DFT results

crystal & symmetry & functional & V/N [Å³ per atom] \\
\hline
NiCo$_5$ & P$\bar{6}$2m & r²SCAN & 10.6 \\